Simulation summary

formula & system & theory & remark & result \\
\hline
(101) surface of α-cristobalite SiO2 with a single-silanol density of 4.9 nm⁻² & N atom (in C16H41HfN4; bonded to 2 C and Hf; N-C 1.46 Å, N-Hf 2.11 Å) of reacted Hf(NEt2)4 (turned into C16H41HfN4 (with H from the slab, on O)), adsorbate coverage of 0.61 per nm² & HSE06 ΔSCF on r2SCAN+rVV10 geometries & its lab check passed, but had no case like this; other products may be lower & core-level N 1s binding energy (from the vacuum level of the adsorbate-free surface, calibrated to one measured line) 402.06 eV \\
amorphous InGaZnO4 & O atom (bonded to 1 Ga and 3 Zn; 2.71 Å from the defect) at an O vacancy holding one H (charge +1; as H on metal; the missing O was bonded to 2 In and 2 Zn; nearest metals In at 2.0 Å, Zn at 2.2 Å, Zn at 2.2 Å, In at 2.6 Å and Zn at 3.2 Å) & DFT (r2SCAN) & not checked against measurements; a learned potential made the glass; without the cell's charged background, about 0.2 eV higher per unit of positive charge; with the core hole its sign may differ & initial-state O 1s binding-energy shift (relative to its element's mean in the defect-free film) 0.79 eV; initial-state O 1s binding-energy shift (relative to the same atom without the defect) 0.19 eV \\